First-principles data

fluorinated C-type Y₂O₃(111), 9.3 F per nm², etch step *YF2 + *O + HF(g) + HF(g) → *YF2-F + *O-H + HF(g) (HF splitting its H-F bond over YF2 and O, with a second HF as the proton's relay), initial-state d(Y–O) = 2.20, 2.22, 2.28, 2.33 Å, d(Y–F) = 2.29, 2.38 Å, 1.94 nm² surface cell by r²SCAN+rVV10 (remark: the surface has many forms, and lower ones may exist) => length of the new Y-F bond in the product 2.09 Å, length of the new O-H bond in the product 0.99 Å